Compound	Space group	Method	Result
Ba$_4$Cd$_4$P$_4$Br$_3$Cl	No. 160	PET-MAD-S 1.6+D3(BJ) (machine-learned potential)	shear modulus (VRH average) 7.62 GPa; VRH-averaged elastic modulus E 21.06 GPa; C11 68.98 GPa; C12 22.44 GPa; C13 15.03 GPa; C33 37.01 GPa
Sr3Ta2TiO9	P-3m1	MACE-MPA-0 (machine-learned potential)	heat of formation -3.14 eV/atom